{"compound": "Cs2NiBr5 (cesium nickel bromide)", "space_group": "I4mm, No. 107", "system": "(100) facet, film thickness 11.3 Å", "method": "PBEsol", "maximum atom-resolved spin moment [μB]": 0.666}
{"compound": "Hf6CuTe2", "system": "(10-10) film, about 13 Å thick (on the ordered crystal's own axes), with Zr for the outermost Hf", "method": "PBEsol", "remark": "doubtful", "maximum atom-resolved spin moment [μB]": 0.381}
{"compound": "Mg2NiBr6 (magnesium nickel bromide)", "space_group": "C2/m, No. 12", "system": "two-dimensional structure, N = 2 layers", "method": "HSE06+D3", "maximum atom-resolved spin moment [μB]": 1.614}
{"compound": "ZnMoO4 (zinc molybdenum oxide)", "space_group": "P2/c, No. 13", "system": "substitutional germanium impurity at the oxygen site (Ge(O)) (2-fold site), 6.25% Ge doping", "method": "DD-PBE0", "remark": "doubtful: differences from other cells or methods may come from unequal k-meshes, smearings or other settings", "maximum atom-resolved spin moment [μB]": 1.148}
{"compound": "NiRe2O8", "space_group": "P-3m1", "method": "r2SCAN", "maximum atom-resolved spin moment [μB]": 1.707}
{"compound": "ordered Mg0.25Cd0.75S0.75Se0.25", "space_group": "Pm, No. 6", "system": "neutral missing cadmium atom (v(Cd)) (site 1 of 3), 32-atom supercell", "method": "r2SCAN", "maximum atom-resolved spin moment [μB]": 0.338}
{"compound": "WTi2O6 (tungsten titanium oxide)", "space_group": "P-31m, No. 162", "system": "(10-10) facet, film thickness 8.6 Å", "method": "HSE06", "maximum atom-resolved spin moment [μB]": 0.701}
{"compound": "Ti3RuZn2", "system": "(101) film, about 9 Å thick ({310} on the underlying cubic axes), with Zr for the outermost Ti", "method": "HSE06", "remark": "doubtful", "maximum atom-resolved spin moment [μB]": 1.218}
{"compound": "HPb2PF10", "space_group": "P-1, No. 2", "system": "substitutional antimony impurity at the lead site (Sb(Pb)), 1 of 4 replaced", "method": "HSE06", "remark": "doubtful: differences from other cells or methods may come from unequal k-meshes, smearings or other settings", "maximum atom-resolved spin moment [μB]": 0.200}
{"compound": "VTe2", "space_group": "R3m", "system": "sheet, 2 layers", "method": "r2SCAN+D3(BJ)", "maximum atom-resolved spin moment [μB]": 1.235}
{"compound": "LiLa2MoO6", "space_group": "P21/c", "method": "r2SCAN", "maximum atom-resolved spin moment [μB]": 0.556}
{"compound": "blossite (Cu2V2O7)", "system": "(010) facet, film thickness 5.1 Å", "method": "PBEsol", "remark": "not the ground state; doubtful: the cell isn't fully relaxed", "maximum atom-resolved spin moment [μB]": 0.497}
{"compound": "CsMnBr3 (cesium manganese bromide)", "space_group": "P63/mmc, No. 194", "system": "(10-10) facet, film thickness 6.5 Å", "method": "r2SCAN", "remark": "not the ground state", "maximum atom-resolved spin moment [μB]": 4.593}
{"compound": "BaCo2F6 (barium cobalt fluoride)", "space_group": "P-31m, No. 162", "system": "(11-20) facet, film thickness 5.3 Å", "method": "r2SCAN+rVV10", "maximum atom-resolved spin moment [μB]": 2.605}
{"compound": "AgMnO2 (silver manganese oxide)", "space_group": "C2/m, No. 12", "system": "(010) facet, film thickness 8.6 Å", "method": "TM", "remark": "not the ground state", "maximum atom-resolved spin moment [μB]": 3.686}
{"compound": "InNiO3 (indium nickel oxide)", "space_group": "R3c, No. 161", "system": "(11-20) facet, film thickness 10.4 Å", "method": "EV93", "maximum atom-resolved spin moment [μB]": 0.934}